DFT results

Eu2MgWO6 (I4/m) / r²SCAN / effective mass of electrons in the (001) plane: 2.5 mₑ / electron effective mass along [001]: 1.4 mₑ
Y2Ir4ZnGa3 (P-4m2) / r²SCAN / mean interband ε″ (800–2500 nm): 30
Rb2CuCl2F4 (I4/mmm) / r²SCAN / atomic volume: 18.6 Å³/atom
CsLiHgS2 (Cmme) / HSE06 / calculated bandgap energy: 3.49 eV
CsInPo2 (I4/mcm) / r2SCAN+rVV10 / 6p orbital population per Po atom (occupied states): 4.5 / barycentre of the filled part of the Po 6p band referenced to the valence band edge Ev: -1.39 eV
CaV2Ir2 (I4/mmm) / r²SCAN / net magnetization: 0.00 μB/atom
Sr3Al4 (Cmcm) / r²SCAN / 3p orbital population per Al atom (occupied states): 2.7 / EF-referenced center of mass of the occupied Al 3p partial DOS: -1.96 eV
K3ScPu2S6 (C2/m) / r2SCAN+rVV10 / minimum Sc–S interatomic distance: 2.64 Å / minimum Pu–S interatomic distance: 2.80 Å / minimum K–S interatomic distance: 3.13 Å
C4H7N3O3 (P2_1/c) / r2SCAN+rVV10 / 2p orbital population per N atom (occupied states): 2.8 / barycentre of the filled part of the N 2p band referenced to the valence band edge Ev: -6.33 eV
Ba2PdPt3Bi4 (P-4m2) / r2SCAN+rVV10 / reflectivity at 450 nm: 41 % / reflectivity at 550 nm: 41 % / reflectivity at 633 nm: 46 % / reflectivity at 650 nm: 49 %
Ta3SeBr7 (P3m1) / r2SCAN+rVV10 / calculated direct gap Eg,dir with spin-orbit coupling included: 0.96 eV
YNiIr2Si2 (Imma) / r²SCAN / EFG Vzz (Si): -3.38 ×10²¹ V/m² / η of the EFG at Si: 0.88
Y4SiTe3 (P2/c) / r2SCAN+rVV10 / atomic volume: 28.2 Å³/atom
HfMn4Ga (F-43m) / r²SCAN / elastic constant C11: 155 GPa / elastic constant C12: 46.0 GPa / elastic constant C44: 77.3 GPa
MoAl12 (Im-3) / r²SCAN / modulus of rigidity: 64.4 GPa / Young's modulus of elasticity: 158 GPa / Poisson's ratio σ: 0.23 / calculated density: 3.26 g/cm3 / bulk modulus: 96.1 GPa / universal anisotropy index A^U: 0.00 [measured: density 3.28 g/cm³ (pycnometric)]
barite-type CaSO4 (Pnma) / r²SCAN / EFG Vzz (Ca): -2.94 ×10²¹ V/m² / η of the EFG at Ca: 0.52 / Ca quadrupolar coupling constant CQ (absolute value): 2.90 MHz / frequency of the uppermost Ca NQR line: 0.604 MHz / EFG Vzz (S): -0.38 ×10²¹ V/m² / η of the EFG at S: 0.24
Sr4As2Se (Fd-3m) / r2SCAN+rVV10 / average net Bader charge per Sr atom: 1.43 e / average net Bader charge per As atom: -2.08 e / average net Bader charge per Se atom: -1.58 e
Sc3PtAl3Ge2 (P-62m) / r²SCAN / scandium 3d density of states at the Fermi energy per eV per scandium atom: 0.77 / platinum 5d density of states at the Fermi energy per eV per platinum atom: 0.29 / aluminum 3p density of states at the Fermi energy per eV per aluminum atom: 0.26 / germanium 4s density of states at the Fermi energy per eV per germanium atom: 0.027 / germanium 4p density of states at the Fermi energy per eV per germanium atom: 0.13
RbCuRuCl6 (C2) / HSE06 / magnitude of the largest Ru magnetic moment within atomic spheres: 0.74 Bohr magnetons / magnitude of the largest Cu magnetic moment within atomic spheres: 0.67 Bohr magnetons
LiUHfS4 (Imma) / HSE06 / calculated bandgap energy: 0.00 eV
Tl3VO4 (Imm2) / r²SCAN / B0: 27 GPa
TaRuGa (P-62m) / r²SCAN / L* value: 81 / CIE 1976 a* coordinate: -3 / b*: 3 / CIELAB chroma C*: 4
3R-Ta2CS2 / r2SCAN+rVV10 / plasma energy ħω_p: 4.19 eV / root mean square (RMS) electron velocity on the Fermi surface: 6.16 ×10⁵ m/s / resistivity–mean free path product (ρλ): 18.9 ×10⁻¹⁶ Ω m² / ħω_p,min: 1.62 eV / Drude plasma energy (maximum over directions): 5.00 eV / resistivity–mean free path product along the best axis: 13.3 ×10⁻¹⁶ Ω m²
Ni6AsP (Amm2) / r²SCAN / 3d orbital population per Ni atom (occupied states): 8.9 / EF-referenced center of mass of the occupied Ni 3d partial DOS: -2.11 eV / 4s orbital population per As atom (occupied states): 1.6 / EF-referenced center of mass of the occupied As 4s partial DOS: -12.91 eV / 4p orbital population per As atom (occupied states): 3.8 / EF-referenced center of mass of the occupied As 4p partial DOS: -5.70 eV